The (100) surface plane of cubic In8NiTe6 in Fm-3m was studied in PET-MAD, on structures that it relaxed and DFT didn't (remark: on the NiIn4Te2 side of (100), C next to Ni, O to In and Ni), where its MLIP activation barrier Ea for CO2 dissociation from the gas phase at MLIP-optimized geometries equals 0.60 eV, its dissociation barrier of adsorbed CO2 (MLIP, on MLIP-relaxed structures) equals 0.96 eV, its energy of the CO2 dissociation transition state, optimised and evaluated with a machine-learned interatomic potential equals 0.60 eV and its machine-learned force field (MLFF) energy of side-by-side CO2 dissociation products at MLFF-optimized geometries equals -0.90 eV.
The (100) surface plane of NaCl-type MnN was studied in PET-MAD, on structures that it relaxed and DFT didn't (remark: on (100), next to Mn), where its MLIP activation barrier Ea for CO2 dissociation from the gas phase at MLIP-optimized geometries equals 1.01 eV, its dissociation barrier of adsorbed CO2 (MLIP, on MLIP-relaxed structures) equals 1.30 eV, its energy of the CO2 dissociation transition state, optimised and evaluated with a machine-learned interatomic potential equals 1.01 eV and its machine-learned force field (MLFF) energy of side-by-side CO2 dissociation products at MLFF-optimized geometries equals 0.16 eV.